First-principles data

C5Hf4Zr [I4/m, No. 87], (110) face, 15.5 Å film | DFT-r2SCAN | density of states within about 0.2 eV of the Fermi level: 0.116 states/eV per atom
Zr2TiNbN4 [P-6m2] | PET-MAD-S 1.6 (machine-learned potential) | lowest optical phonon at the zone centre (negative if imaginary): 117.4 cm⁻¹